At the r2SCAN + Boltzmann transport level, TaMoN (space group P4/nmm) (remark: this method missed its lab check; the phonons aren't converged; the lattice has imaginary phonons at 295 K in one or more functionals) shows an electron-phonon resistivity at 673 K along [100] of 22.6 μΩ cm, an electron-phonon resistivity at 673 K along [001] of 164 μΩ cm and a ρ_ph,avg at 673 K (average over directions) of 31.7 μΩ cm.
According to PBEsol + Boltzmann transport, Pt5AgSi (platinum silver silicide) (space group P4/mmm, #123) (remark: the same calculation in r2SCAN missed its lab check) has an electron-phonon resistivity at 673 K along [100] of 26.9 μΩ cm, an electron-phonon resistivity at 673 K along [001] of 34.1 μΩ cm and a ρ_ph,avg at 673 K (average over directions) of 28.9 μΩ cm.
At the PBEsol + Boltzmann transport level, D022 Al3Ti (tetragonal D0_22-ordered, space group I4/mmm (No. 139)) (remark: the same calculation in r2SCAN missed its lab check) shows an electron-phonon resistivity at 673 K along [100] of 24.8 μΩ cm, an electron-phonon resistivity at 673 K along [001] of 26.5 μΩ cm and a ρ_ph,avg at 673 K (average over directions) of 25.4 μΩ cm.